Relaxed structures from a DFT study of Al at the coincidence interface of Ir(111) with N-terminated WC-type TaN(0001)

They can include metastable forms and reference structures, such as a clean host or a free molecule. Learned potentials proposed many of the starting structures, and made any amorphous part.

A periodic cell (AlIr93N52Ta39), relaxed in r2SCAN with the first 42 atoms held:
185
Lattice="10.8748 0 0 -5.4374 9.4178 0 -0.4424 0.3898 22.8331" pbc="T T T"
Ta 2.518 2.429 19.241
Ta 5.437 3.144 19.211
Ta 8.373 3.817 19.227
Ta 0.431 4.548 19.25
Ta 3.359 5.335 19.235
Ta 6.307 6.026 19.199
Ta -1.634 6.714 19.235
Ta -3.7 8.926 19.242
Ta 7.546 0.942 19.285
Ta -0.363 1.655 19.287
Ta 1.271 7.481 19.29
Ta 4.24 8.224 19.278
Ta -0.823 9.672 19.267
N 5.052 4.891 20.339
N -2.933 5.482 20.339
N 4.171 2.059 20.404
N 7.041 2.669 20.366
N -0.926 3.288 20.415
N 2.119 4.188 20.413
N -0.013 6.172 20.416
N 3.01 7.044 20.401
N 6.004 7.678 20.366
N -2.02 8.349 20.378
N 9.274 0.473 20.512
N 1.413 1.151 20.454
N 0.789 9.212 20.477
Ir 5.238 0.463 22.201
Ir -0.283 5.341 22.249
Ir -0.427 0.524 22.306
Ir 2.227 0.54 22.324
Ir 7.886 0.484 22.339
Ir 3.841 2.701 22.312
Ir 6.597 2.845 22.31
Ir -1.568 2.986 22.341
Ir 2.414 5.045 22.276
Ir 5.122 5.132 22.324
Ir -3.023 5.276 22.327
Ir 3.671 7.456 22.255
Ir -4.503 7.576 22.338
Ir -1.763 7.695 22.265
Ir 1.035 7.58 22.386
Ir 1.052 2.857 22.463
Ir -1.244 8.755 1.643
Ir 0.12 1.698 1.721
Ir 2.862 1.654 1.71
Ir 5.604 1.659 1.655
Ir 8.316 1.709 1.676
Ir 4.222 3.994 1.665
Ir 6.938 4.042 1.651
Ir -1.225 4.092 1.681
Ir 1.487 4.053 1.697
Ir -2.608 6.417 1.663
Ir 0.108 6.417 1.678
Ir 2.839 6.352 1.666
Ir 5.538 6.365 1.663
Ir -3.997 8.737 1.687
Ir 4.203 8.733 1.681
Ir 1.503 8.751 1.679
Ir 1.49 0.905 3.912
Ir 4.225 0.892 3.873
Ir 6.933 0.898 3.88
Ir 9.637 0.905 3.903
Ir 2.861 3.236 3.878
Ir 5.577 3.244 3.881
Ir 0.126 3.273 3.896
Ir 8.282 3.261 3.882
Ir -1.241 5.623 3.898
Ir 1.499 5.599 3.904
Ir 4.206 5.59 3.884
Ir 6.918 5.606 3.88
Ir -2.583 7.968 3.886
Ir 0.145 7.97 3.908
Ir 2.855 7.958 3.879
Ir 5.552 7.95 3.895
Ir 0.142 0.119 6.094
Ir 2.861 0.124 6.093
Ir 5.589 0.113 6.118
Ir 8.296 0.106 6.115
Ir -1.235 2.476 6.118
Ir 1.489 2.477 6.122
Ir 4.219 2.469 6.118
Ir 6.931 2.473 6.123
Ir -2.595 4.829 6.118
Ir 0.13 4.822 6.102
Ir 2.842 4.82 6.119
Ir 5.569 4.813 6.114
Ir -3.938 7.18 6.101
Ir -1.225 7.187 6.105
Ir 1.495 7.172 6.12
Ir 4.213 7.168 6.101
Ir 0.086 1.694 8.315
Ir 2.848 1.713 8.326
Ir 5.58 1.696 8.341
Ir 8.245 1.668 8.347
Ir 4.189 4.009 8.345
Ir 6.903 4.037 8.336
Ir 2.856 6.333 8.344
Ir -2.549 6.44 8.328
Ir 0.149 6.388 8.308
Ir 5.588 6.359 8.327
Ir 4.236 8.713 8.3
Ir -3.917 8.773 8.296
Ir -1.174 8.794 8.316
Ir -1.278 4.082 8.355
Ir 1.44 4.052 8.353
Ir 1.518 8.683 8.365
Ir -2.477 8.103 10.444
Ir 9.608 0.811 10.47
Ir 1.451 0.949 10.457
Ir 4.21 1.098 10.493
Ir 8.046 3.17 10.535
Ir -0.08 3.256 10.485
Ir 2.661 3.339 10.522
Ir 4.395 5.43 10.513
Ir 7.076 5.658 10.529
Ir -1.083 5.81 10.514
Ir 2.985 7.778 10.459
Ir 5.673 7.944 10.452
Ir 6.927 0.734 10.565
Al 0.326 7.846 10.638
N 0.011 6.309 12.234
N 4.24 1.921 12.302
N 7.135 2.664 12.264
N 2.139 4.068 12.3
N 5.009 4.803 12.294
N -2.942 5.537 12.335
N 2.885 7.075 12.332
N 0.815 9.136 12.262
N 9.297 0.507 12.412
N 1.295 1.149 12.423
N -0.702 3.312 12.374
N 5.854 7.788 12.416
N -2.131 8.39 12.39
Ta 3.355 5.33 13.445
Ta 7.525 0.943 13.475
Ta 2.563 2.408 13.477
Ta 5.474 3.122 13.464
Ta 8.407 3.83 13.471
Ta 0.461 4.613 13.459
Ta 6.261 6.013 13.465
Ta -1.648 6.709 13.492
Ta 1.251 7.479 13.514
Ta 4.162 8.199 13.518
Ta -3.731 8.912 13.549
Ta -0.827 9.644 13.486
Ta -0.385 1.689 13.55
N 7.137 2.629 14.945
N 2.117 4.108 14.948
N 5.04 4.827 14.945
N 9.202 0.471 15.001
N 1.284 1.199 15.007
N 4.205 1.923 14.96
N -0.814 3.36 14.983
N -2.903 5.517 14.955
N 0.017 6.254 14.962
N 2.935 7.001 14.979
N 5.867 7.708 14.992
N -2.067 8.43 14.989
N 0.843 9.168 14.969
Ta 5.456 3.127 16.344
Ta 7.547 0.95 16.384
Ta -0.395 1.676 16.402
Ta 2.532 2.41 16.369
Ta 8.388 3.84 16.359
Ta 0.438 4.573 16.362
Ta 3.362 5.306 16.353
Ta 6.294 6.021 16.35
Ta -1.649 6.742 16.365
Ta 1.272 7.475 16.384
Ta 4.199 8.199 16.39
Ta -3.738 8.922 16.387
Ta -0.816 9.65 16.375
N 5.029 4.826 17.731
N -2.902 5.532 17.738
N 9.231 0.465 17.813
N 1.29 1.2 17.781
N 4.202 1.929 17.763
N 7.127 2.625 17.757
N -0.815 3.357 17.772
N 2.101 4.105 17.757
N 0.025 6.262 17.778
N 2.937 6.999 17.779
N 5.883 7.718 17.762
N -2.051 8.444 17.766
N 0.857 9.167 17.808

A periodic cell (AlIr93N52Ta39), relaxed in r2SCAN with the first 42 atoms held:
185
Lattice="10.8748 0 0 -5.4374 9.4178 0 -0.4424 0.3898 22.8331" pbc="T T T"
Ta 2.518 2.429 19.241
Ta 5.437 3.144 19.211
Ta 8.373 3.817 19.227
Ta 0.431 4.548 19.25
Ta 3.359 5.335 19.235
Ta 6.307 6.026 19.199
Ta -1.634 6.714 19.235
Ta -3.7 8.926 19.242
Ta 7.546 0.942 19.285
Ta -0.363 1.655 19.287
Ta 1.271 7.481 19.29
Ta 4.24 8.224 19.278
Ta -0.823 9.672 19.267
N 5.052 4.891 20.339
N -2.933 5.482 20.339
N 4.171 2.059 20.404
N 7.041 2.669 20.366
N -0.926 3.288 20.415
N 2.119 4.188 20.413
N -0.013 6.172 20.416
N 3.01 7.044 20.401
N 6.004 7.678 20.366
N -2.02 8.349 20.378
N 9.274 0.473 20.512
N 1.413 1.151 20.454
N 0.789 9.212 20.477
Ir 5.238 0.463 22.201
Ir -0.283 5.341 22.249
Ir -0.427 0.524 22.306
Ir 2.227 0.54 22.324
Ir 7.886 0.484 22.339
Ir 3.841 2.701 22.312
Ir 6.597 2.845 22.31
Ir -1.568 2.986 22.341
Ir 2.414 5.045 22.276
Ir 5.122 5.132 22.324
Ir -3.023 5.276 22.327
Ir 3.671 7.456 22.255
Ir -4.503 7.576 22.338
Ir -1.763 7.695 22.265
Ir 1.035 7.58 22.386
Ir 1.052 2.857 22.463
Ir -1.259 8.751 1.641
Ir 2.848 1.648 1.71
Ir 0.106 1.692 1.718
Ir 5.59 1.654 1.656
Ir 8.303 1.705 1.677
Ir 1.472 4.047 1.701
Ir 4.21 3.989 1.664
Ir 6.926 4.037 1.651
Ir -1.239 4.086 1.683
Ir 2.824 6.345 1.664
Ir -2.621 6.413 1.661
Ir 0.092 6.412 1.676
Ir 5.524 6.361 1.66
Ir -4.01 8.732 1.688
Ir 1.488 8.747 1.678
Ir 4.188 8.726 1.68
Ir 1.465 0.894 3.914
Ir 4.199 0.883 3.876
Ir 6.907 0.887 3.882
Ir 9.609 0.896 3.902
Ir 2.836 3.226 3.877
Ir 5.551 3.234 3.88
Ir 0.099 3.262 3.901
Ir 8.254 3.252 3.883
Ir -1.267 5.614 3.898
Ir 1.472 5.589 3.901
Ir 4.18 5.58 3.88
Ir 6.889 5.599 3.877
Ir 2.827 7.947 3.875
Ir 5.526 7.944 3.891
Ir -2.61 7.96 3.884
Ir 0.117 7.962 3.907
Ir 2.823 0.112 6.107
Ir -1.274 2.468 6.115
Ir 1.45 2.457 6.115
Ir 4.181 2.455 6.122
Ir 6.892 2.458 6.12
Ir -2.635 4.82 6.113
Ir 0.087 4.821 6.111
Ir 2.805 4.803 6.114
Ir 5.531 4.798 6.114
Ir -3.979 7.169 6.1
Ir -1.272 7.18 6.098
Ir 1.45 7.16 6.115
Ir 4.178 7.157 6.091
Ir -5.342 9.521 6.092
Ir 0.107 9.515 6.125
Ir 2.813 9.505 6.117
Ir 8.207 1.646 8.337
Ir 0.041 1.667 8.304
Ir 2.811 1.706 8.342
Ir 1.389 4.023 8.322
Ir 4.161 3.994 8.34
Ir 6.856 4.015 8.334
Ir -1.339 4.062 8.343
Ir 2.804 6.324 8.312
Ir 5.543 6.343 8.324
Ir -2.595 6.434 8.336
Ir 0.088 6.396 8.329
Ir 4.176 8.685 8.304
Ir -3.975 8.765 8.3
Ir -1.226 8.77 8.332
Ir 5.545 1.659 8.356
Ir 1.455 8.67 8.374
Ir -2.558 8.093 10.443
Ir 9.551 0.79 10.464
Ir 1.391 0.954 10.457
Ir 4.183 1.066 10.508
Ir 7.988 3.109 10.525
Ir -0.147 3.24 10.457
Ir 2.608 3.345 10.534
Ir 4.346 5.41 10.518
Ir 7.011 5.63 10.524
Ir -1.183 5.816 10.524
Ir 2.915 7.741 10.468
Ir 5.602 7.928 10.458
Ir 6.859 0.647 10.559
Al 1.346 5.665 10.58
N 0.115 6.193 12.193
N 4.267 1.927 12.294
N 7.162 2.684 12.291
N 2.138 4.124 12.339
N 5.047 4.814 12.293
N -2.892 5.521 12.297
N -2.087 8.404 12.35
N 0.908 9.211 12.292
N 9.323 0.523 12.421
N 1.305 1.157 12.422
N -0.662 3.345 12.387
N 2.936 7.081 12.365
N 5.872 7.79 12.415
Ta -1.583 6.717 13.447
Ta -0.787 9.644 13.449
Ta 7.574 0.981 13.486
Ta 2.59 2.428 13.473
Ta 5.492 3.142 13.467
Ta 8.443 3.847 13.473
Ta 0.493 4.598 13.539
Ta 3.41 5.335 13.485
Ta 6.315 6.025 13.467
Ta 1.271 7.508 13.475
Ta 4.2 8.207 13.528
Ta -3.694 8.911 13.53
Ta -0.35 1.708 13.554
N 5.071 4.835 14.95
N -2.868 5.536 14.939
N 9.234 0.48 15.011
N 1.314 1.205 15.003
N 4.224 1.928 14.953
N 7.156 2.646 14.958
N -0.787 3.368 14.998
N 2.158 4.111 14.975
N 0.044 6.279 14.954
N 2.967 7.012 14.987
N 5.902 7.715 14.989
N -2.038 8.433 14.967
N 0.869 9.176 14.961
Ta 5.477 3.132 16.346
Ta 6.319 6.029 16.349
Ta 7.565 0.957 16.386
Ta -0.375 1.68 16.405
Ta 2.553 2.412 16.372
Ta 8.408 3.848 16.36
Ta 0.459 4.582 16.379
Ta 3.385 5.314 16.365
Ta -1.627 6.753 16.353
Ta 1.292 7.485 16.376
Ta 4.22 8.206 16.392
Ta -3.715 8.927 16.38
Ta -0.796 9.655 16.364
N 5.046 4.83 17.734
N -2.886 5.539 17.735
N 9.242 0.469 17.814
N 1.302 1.2 17.781
N 4.214 1.93 17.762
N 7.139 2.63 17.758
N -0.805 3.359 17.776
N 2.116 4.107 17.764
N 0.037 6.271 17.778
N 2.947 7.006 17.781
N 5.899 7.722 17.761
N -2.037 8.448 17.76
N 0.867 9.17 17.804

A periodic cell (AlIr92N52Ta39), relaxed in r2SCAN with the first 42 atoms held:
184
Lattice="10.8748 0 0 -5.4374 9.4178 0 -0.4424 0.3898 22.8331" pbc="T T T"
Ta 2.518 2.429 19.241
Ta 5.437 3.144 19.211
Ta 8.373 3.817 19.227
Ta 0.431 4.548 19.25
Ta 3.359 5.335 19.235
Ta 6.307 6.026 19.199
Ta -1.634 6.714 19.235
Ta -3.7 8.926 19.242
Ta 7.546 0.942 19.285
Ta -0.363 1.655 19.287
Ta 1.271 7.481 19.29
Ta 4.24 8.224 19.278
Ta -0.823 9.672 19.267
N 5.052 4.891 20.339
N -2.933 5.482 20.339
N 4.171 2.059 20.404
N 7.041 2.669 20.366
N -0.926 3.288 20.415
N 2.119 4.188 20.413
N -0.013 6.172 20.416
N 3.01 7.044 20.401
N 6.004 7.678 20.366
N -2.02 8.349 20.378
N 9.274 0.473 20.512
N 1.413 1.151 20.454
N 0.789 9.212 20.477
Ir 5.238 0.463 22.201
Ir -0.283 5.341 22.249
Ir -0.427 0.524 22.306
Ir 2.227 0.54 22.324
Ir 7.886 0.484 22.339
Ir 3.841 2.701 22.312
Ir 6.597 2.845 22.31
Ir -1.568 2.986 22.341
Ir 2.414 5.045 22.276
Ir 5.122 5.132 22.324
Ir -3.023 5.276 22.327
Ir 3.671 7.456 22.255
Ir -4.503 7.576 22.338
Ir -1.763 7.695 22.265
Ir 1.035 7.58 22.386
Ir 1.052 2.857 22.463
Ir -1.248 8.756 1.647
Ir 0.12 1.696 1.721
Ir 2.86 1.661 1.722
Ir 5.597 1.657 1.66
Ir 8.314 1.708 1.681
Ir 1.485 4.048 1.703
Ir 4.219 3.994 1.669
Ir 6.935 4.041 1.654
Ir -1.228 4.09 1.685
Ir -2.61 6.417 1.665
Ir 0.105 6.415 1.676
Ir 2.837 6.351 1.668
Ir 5.536 6.367 1.665
Ir -4 8.74 1.693
Ir 4.2 8.732 1.687
Ir 1.501 8.75 1.678
Ir 1.479 0.9 3.933
Ir 4.222 0.885 3.887
Ir 6.929 0.894 3.882
Ir 9.632 0.905 3.908
Ir 2.854 3.238 3.895
Ir 5.571 3.24 3.883
Ir 0.118 3.271 3.908
Ir 8.276 3.259 3.888
Ir -1.244 5.622 3.903
Ir 1.491 5.597 3.902
Ir 4.203 5.59 3.883
Ir 6.913 5.603 3.886
Ir 5.55 7.949 3.904
Ir -2.587 7.964 3.889
Ir 0.141 7.966 3.906
Ir 2.851 7.954 3.883
Ir 0.126 0.114 6.115
Ir 2.856 0.118 6.112
Ir 5.575 0.109 6.117
Ir -1.244 2.476 6.126
Ir 1.474 2.477 6.138
Ir 4.207 2.464 6.127
Ir 6.921 2.467 6.127
Ir -2.602 4.827 6.124
Ir 0.126 4.836 6.124
Ir 2.837 4.806 6.109
Ir 5.56 4.808 6.122
Ir -3.946 7.178 6.104
Ir -1.225 7.186 6.112
Ir 1.498 7.169 6.129
Ir 4.203 7.16 6.113
Ir 2.843 9.512 6.121
Ir 0.068 1.698 8.334
Ir 2.835 1.711 8.341
Ir 4.167 4.015 8.341
Ir 6.902 4.03 8.341
Ir 0.159 6.407 8.333
Ir 5.58 6.355 8.339
Ir -2.54 6.453 8.336
Ir 4.219 8.705 8.307
Ir -3.937 8.77 8.311
Ir -1.187 8.79 8.334
Ir 5.58 1.679 8.355
Ir 8.241 1.65 8.351
Ir -1.284 4.093 8.367
Ir 1.432 4.06 8.369
Ir 2.845 6.361 8.402
Ir 1.476 8.692 8.357
Ir -2.484 8.096 10.443
Ir 9.575 0.789 10.463
Ir 1.415 0.938 10.463
Ir 4.206 1.091 10.508
Ir 8.007 3.108 10.539
Ir -0.104 3.285 10.502
Ir 2.659 3.33 10.525
Ir 4.45 5.385 10.505
Ir 7.129 5.644 10.524
Ir -0.978 5.906 10.523
Al 2.981 7.723 10.516
Ir 5.638 7.924 10.45
Ir 6.882 0.647 10.554
N 0.012 6.272 12.235
N 4.252 1.927 12.298
N 7.143 2.679 12.286
N 2.149 4.056 12.302
N 5.011 4.807 12.306
N -2.947 5.542 12.342
N 2.91 7.126 12.296
N 0.91 9.179 12.264
N 9.303 0.477 12.414
N 1.286 1.157 12.424
N -0.721 3.307 12.379
N 5.837 7.792 12.416
N -2.115 8.403 12.367
Ta 0.464 4.604 13.446
Ta 3.349 5.348 13.434
Ta -0.795 9.641 13.443
Ta 7.551 0.971 13.475
Ta 2.57 2.403 13.478
Ta 5.478 3.135 13.469
Ta 8.408 3.839 13.479
Ta 6.263 6.021 13.474
Ta -1.641 6.713 13.464
Ta 1.241 7.482 13.452
Ta 4.167 8.191 13.544
Ta -3.719 8.908 13.53
Ta -0.385 1.686 13.551
N 2.122 4.11 14.945
N 5.04 4.832 14.945
N 0.019 6.254 14.949
N 9.213 0.475 15.008
N 1.293 1.2 15.003
N 4.212 1.922 14.952
N 7.138 2.639 14.957
N -0.811 3.361 14.988
N -2.898 5.524 14.957
N 2.935 6.996 14.967
N 5.881 7.708 14.993
N -2.06 8.432 14.974
N 0.848 9.168 14.951
Ta 5.459 3.128 16.345
Ta 3.363 5.307 16.349
Ta 7.55 0.95 16.383
Ta -0.39 1.677 16.403
Ta 2.537 2.41 16.367
Ta 8.392 3.843 16.361
Ta 0.442 4.575 16.358
Ta 6.298 6.024 16.352
Ta -1.644 6.745 16.356
Ta 1.273 7.475 16.366
Ta 4.203 8.2 16.391
Ta -3.731 8.924 16.381
Ta -0.81 9.649 16.362
N 5.03 4.827 17.732
N -2.898 5.535 17.738
N 9.233 0.467 17.814
N 1.293 1.199 17.78
N 4.204 1.928 17.761
N 7.129 2.625 17.758
N -0.812 3.358 17.772
N 2.103 4.106 17.756
N 0.028 6.264 17.773
N 2.934 6.999 17.776
N 5.887 7.72 17.762
N -2.047 8.445 17.761
N 0.858 9.166 17.802

A periodic cell (AlIr92N52Ta39), relaxed in r2SCAN with the first 42 atoms held:
184
Lattice="10.8748 0 0 -5.4374 9.4178 0 -0.4424 0.3898 22.8331" pbc="T T T"
Ta 2.518 2.429 19.241
Ta 5.437 3.144 19.211
Ta 8.373 3.817 19.227
Ta 0.431 4.548 19.25
Ta 3.359 5.335 19.235
Ta 6.307 6.026 19.199
Ta -1.634 6.714 19.235
Ta -3.7 8.926 19.242
Ta 7.546 0.942 19.285
Ta -0.363 1.655 19.287
Ta 1.271 7.481 19.29
Ta 4.24 8.224 19.278
Ta -0.823 9.672 19.267
N 5.052 4.891 20.339
N -2.933 5.482 20.339
N 4.171 2.059 20.404
N 7.041 2.669 20.366
N -0.926 3.288 20.415
N 2.119 4.188 20.413
N -0.013 6.172 20.416
N 3.01 7.044 20.401
N 6.004 7.678 20.366
N -2.02 8.349 20.378
N 9.274 0.473 20.512
N 1.413 1.151 20.454
N 0.789 9.212 20.477
Ir 5.238 0.463 22.201
Ir -0.283 5.341 22.249
Ir -0.427 0.524 22.306
Ir 2.227 0.54 22.324
Ir 7.886 0.484 22.339
Ir 3.841 2.701 22.312
Ir 6.597 2.845 22.31
Ir -1.568 2.986 22.341
Ir 2.414 5.045 22.276
Ir 5.122 5.132 22.324
Ir -3.023 5.276 22.327
Ir 3.671 7.456 22.255
Ir -4.503 7.576 22.338
Ir -1.763 7.695 22.265
Ir 1.035 7.58 22.386
Ir 1.052 2.857 22.463
Ir -1.25 8.751 1.644
Ir 2.858 1.649 1.711
Ir 0.115 1.69 1.719
Ir 5.601 1.654 1.657
Ir 8.312 1.703 1.68
Ir 1.483 4.047 1.701
Ir 4.218 3.991 1.666
Ir 6.934 4.038 1.654
Ir -1.229 4.087 1.682
Ir 2.837 6.348 1.664
Ir -2.612 6.412 1.664
Ir 0.103 6.412 1.677
Ir 5.532 6.364 1.666
Ir -4.002 8.73 1.691
Ir 1.499 8.746 1.681
Ir 4.195 8.726 1.687
Ir 1.486 0.898 3.919
Ir 4.216 0.885 3.88
Ir 6.924 0.89 3.884
Ir 9.63 0.902 3.914
Ir 2.851 3.228 3.882
Ir 5.566 3.236 3.885
Ir 0.117 3.262 3.896
Ir 8.27 3.254 3.882
Ir -1.251 5.615 3.903
Ir 1.488 5.589 3.901
Ir 4.197 5.579 3.887
Ir 6.907 5.598 3.879
Ir 2.846 7.947 3.884
Ir 5.55 7.94 3.91
Ir -2.591 7.962 3.885
Ir 0.132 7.964 3.904
Ir 0.122 0.105 6.097
Ir 2.851 0.107 6.114
Ir -1.249 2.461 6.111
Ir 1.47 2.469 6.131
Ir 4.203 2.458 6.123
Ir 6.915 2.461 6.125
Ir -2.607 4.82 6.121
Ir 0.111 4.821 6.111
Ir 2.826 4.811 6.129
Ir 5.556 4.801 6.119
Ir -3.946 7.17 6.111
Ir -1.234 7.174 6.11
Ir 1.49 7.169 6.099
Ir 4.2 7.153 6.108
Ir 0.132 9.515 6.13
Ir 2.839 9.507 6.124
Ir 0.062 1.685 8.317
Ir 2.831 1.698 8.335
Ir 8.23 1.653 8.338
Ir 4.173 3.997 8.348
Ir 6.893 4.027 8.346
Ir -1.289 4.053 8.327
Ir 5.579 6.334 8.333
Ir -2.562 6.424 8.342
Ir 0.129 6.392 8.306
Ir 4.213 8.693 8.306
Ir -3.947 8.761 8.302
Ir 5.571 1.665 8.354
Ir 1.415 4.048 8.364
Ir 2.826 6.33 8.357
Ir 1.495 8.662 8.385
Ir -1.193 8.758 8.353
Ir 9.566 0.803 10.472
Ir 1.411 0.95 10.453
Ir 4.201 1.094 10.503
Ir 7.999 3.116 10.534
Ir -0.129 3.253 10.483
Ir 2.648 3.333 10.528
Ir 4.384 5.405 10.513
Ir 7.109 5.647 10.532
Ir 2.976 7.775 10.481
Ir 5.637 7.915 10.452
Ir -2.532 8.094 10.455
Ir 6.862 0.654 10.56
Al -0.767 5.949 10.554
N 4.254 1.929 12.3
N 7.138 2.684 12.287
N 2.148 4.075 12.304
N 5.031 4.817 12.293
N -2.894 5.567 12.33
N -0.035 6.265 12.261
N 2.919 7.086 12.325
N 0.897 9.212 12.286
N 9.286 0.519 12.416
N 1.301 1.163 12.417
N -0.725 3.362 12.37
N 5.847 7.776 12.416
N -2.098 8.376 12.365
Ta 3.368 5.338 13.447
Ta 1.235 7.482 13.442
Ta 7.549 0.982 13.484
Ta -0.374 1.706 13.538
Ta 2.574 2.414 13.478
Ta 5.474 3.146 13.471
Ta 8.403 3.849 13.471
Ta 0.477 4.613 13.462
Ta 6.291 6.02 13.467
Ta -1.643 6.732 13.521
Ta 4.188 8.214 13.525
Ta -3.721 8.919 13.531
Ta -0.806 9.645 13.452
N 5.046 4.834 14.947
N 9.221 0.483 15.005
N 1.293 1.206 15.001
N 4.212 1.927 14.957
N 7.139 2.645 14.959
N -0.803 3.368 14.984
N 2.128 4.114 14.952
N -2.897 5.527 14.963
N 0.036 6.269 14.957
N 2.947 7.006 14.968
N 5.879 7.72 14.992
N -2.06 8.446 14.984
N 0.852 9.17 14.956
Ta 5.461 3.132 16.347
Ta 7.553 0.955 16.383
Ta -0.387 1.683 16.399
Ta 2.539 2.414 16.368
Ta 8.394 3.847 16.361
Ta 0.448 4.58 16.362
Ta 3.368 5.313 16.352
Ta 6.3 6.029 16.352
Ta -1.641 6.752 16.366
Ta 1.28 7.481 16.368
Ta 4.205 8.205 16.388
Ta -3.731 8.93 16.382
Ta -0.808 9.655 16.366
N 5.033 4.83 17.733
N -2.898 5.536 17.739
N 9.235 0.469 17.812
N 1.293 1.202 17.779
N 4.206 1.93 17.762
N 7.131 2.628 17.758
N -0.811 3.36 17.772
N 2.106 4.109 17.757
N 0.032 6.267 17.776
N 2.938 7.003 17.777
N 5.888 7.723 17.761
N -2.046 8.45 17.764
N 0.861 9.168 17.803

A periodic cell (AlIr92N52Ta39), relaxed in r2SCAN with the first 42 atoms held:
184
Lattice="10.8748 0 0 -5.4374 9.4178 0 -0.4424 0.3898 22.8331" pbc="T T T"
Ta 2.518 2.429 19.241
Ta 5.437 3.144 19.211
Ta 8.373 3.817 19.227
Ta 0.431 4.548 19.25
Ta 3.359 5.335 19.235
Ta 6.307 6.026 19.199
Ta -1.634 6.714 19.235
Ta -3.7 8.926 19.242
Ta 7.546 0.942 19.285
Ta -0.363 1.655 19.287
Ta 1.271 7.481 19.29
Ta 4.24 8.224 19.278
Ta -0.823 9.672 19.267
N 5.052 4.891 20.339
N -2.933 5.482 20.339
N 4.171 2.059 20.404
N 7.041 2.669 20.366
N -0.926 3.288 20.415
N 2.119 4.188 20.413
N -0.013 6.172 20.416
N 3.01 7.044 20.401
N 6.004 7.678 20.366
N -2.02 8.349 20.378
N 9.274 0.473 20.512
N 1.413 1.151 20.454
N 0.789 9.212 20.477
Ir 5.238 0.463 22.201
Ir -0.283 5.341 22.249
Ir -0.427 0.524 22.306
Ir 2.227 0.54 22.324
Ir 7.886 0.484 22.339
Ir 3.841 2.701 22.312
Ir 6.597 2.845 22.31
Ir -1.568 2.986 22.341
Ir 2.414 5.045 22.276
Ir 5.122 5.132 22.324
Ir -3.023 5.276 22.327
Ir 3.671 7.456 22.255
Ir -4.503 7.576 22.338
Ir -1.763 7.695 22.265
Ir 1.035 7.58 22.386
Ir 1.052 2.857 22.463
Ir -1.244 8.754 1.643
Ir 0.12 1.697 1.719
Ir 2.862 1.654 1.711
Ir 5.603 1.659 1.657
Ir 8.316 1.71 1.677
Ir 4.221 3.997 1.667
Ir 6.937 4.04 1.653
Ir -1.224 4.089 1.684
Ir 1.49 4.052 1.703
Ir -2.608 6.416 1.665
Ir 0.109 6.414 1.681
Ir 2.842 6.353 1.671
Ir 5.538 6.366 1.668
Ir -3.997 8.737 1.689
Ir 1.504 8.748 1.681
Ir 4.202 8.731 1.685
Ir 1.49 0.903 3.92
Ir 4.221 0.888 3.879
Ir 6.929 0.897 3.88
Ir 9.636 0.907 3.903
Ir 2.857 3.23 3.883
Ir 5.574 3.237 3.882
Ir 0.122 3.269 3.906
Ir 8.277 3.261 3.89
Ir -1.24 5.622 3.897
Ir 1.494 5.588 3.913
Ir 4.205 5.582 3.897
Ir 6.918 5.604 3.879
Ir -2.584 7.967 3.889
Ir 0.143 7.967 3.907
Ir 2.853 7.96 3.885
Ir 5.554 7.95 3.899
Ir 0.13 0.116 6.096
Ir 2.86 0.12 6.109
Ir 5.583 0.109 6.127
Ir -1.244 2.475 6.12
Ir 1.482 2.474 6.133
Ir 4.217 2.467 6.128
Ir 6.926 2.474 6.135
Ir -2.592 4.828 6.117
Ir 0.125 4.833 6.13
Ir 2.84 4.811 6.136
Ir 5.564 4.808 6.112
Ir -3.945 7.177 6.101
Ir -1.224 7.186 6.11
Ir 1.491 7.162 6.114
Ir 4.211 7.162 6.101
Ir 2.843 9.503 6.098
Ir 0.065 1.709 8.325
Ir 2.842 1.712 8.339
Ir 8.251 1.656 8.325
Ir -1.249 4.098 8.341
Ir 5.592 6.342 8.33
Ir -2.545 6.443 8.333
Ir 0.156 6.409 8.334
Ir 4.221 8.716 8.296
Ir -3.94 8.776 8.299
Ir -1.183 8.786 8.332
Ir 5.604 1.676 8.381
Ir 4.197 3.998 8.352
Ir 6.938 4.042 8.357
Ir 1.443 4.051 8.388
Ir 2.85 6.336 8.354
Ir 1.512 8.667 8.359
Ir -2.515 8.108 10.445
Ir 9.566 0.807 10.464
Ir 1.403 0.961 10.453
Ir 4.198 1.066 10.508
Al 7.823 3.014 10.538
Ir -0.193 3.246 10.52
Ir 2.691 3.323 10.528
Ir 4.407 5.401 10.522
Ir 7.107 5.66 10.508
Ir -1.026 5.899 10.522
Ir 2.992 7.771 10.474
Ir 5.633 7.932 10.451
Ir 6.823 0.556 10.559
N -0.02 6.247 12.237
N 4.246 1.922 12.299
N 7.15 2.691 12.28
N 2.143 4.059 12.291
N 5.018 4.794 12.301
N -2.935 5.473 12.329
N 2.903 7.083 12.32
N 0.894 9.186 12.305
N 9.269 0.512 12.41
N 1.285 1.148 12.419
N -0.844 3.355 12.373
N 5.85 7.784 12.416
N -2.131 8.402 12.369
Ta 0.459 4.581 13.44
Ta 3.358 5.338 13.439
Ta 1.221 7.468 13.441
Ta 7.539 0.986 13.486
Ta -0.377 1.702 13.534
Ta 2.56 2.405 13.475
Ta 5.482 3.131 13.468
Ta 8.386 3.847 13.543
Ta 6.273 6.018 13.469
Ta -1.659 6.709 13.459
Ta 4.178 8.207 13.522
Ta -3.729 8.91 13.547
Ta -0.812 9.642 13.454
N 2.121 4.107 14.945
N 5.041 4.831 14.945
N 0.021 6.256 14.942
N 9.215 0.477 15
N 1.287 1.204 15.004
N 4.206 1.921 14.956
N 7.128 2.632 14.968
N -0.8 3.361 14.993
N -2.903 5.537 14.97
N 2.94 6.997 14.964
N 5.871 7.715 14.993
N -2.063 8.435 14.979
N 0.844 9.165 14.957
Ta 5.455 3.128 16.348
Ta 3.363 5.308 16.349
Ta 7.547 0.948 16.385
Ta -0.389 1.679 16.4
Ta 2.535 2.411 16.367
Ta 8.391 3.845 16.372
Ta 0.443 4.576 16.358
Ta 6.294 6.027 16.353
Ta -1.645 6.747 16.357
Ta 1.273 7.475 16.364
Ta 4.2 8.201 16.387
Ta -3.735 8.925 16.384
Ta -0.813 9.649 16.366
N 5.028 4.828 17.733
N -2.9 5.538 17.74
N 9.233 0.466 17.813
N 1.291 1.2 17.78
N 4.203 1.927 17.763
N 7.127 2.624 17.76
N -0.811 3.357 17.774
N 2.102 4.107 17.755
N 0.028 6.264 17.772
N 2.934 7 17.775
N 5.884 7.72 17.762
N -2.048 8.445 17.763
N 0.857 9.164 17.803
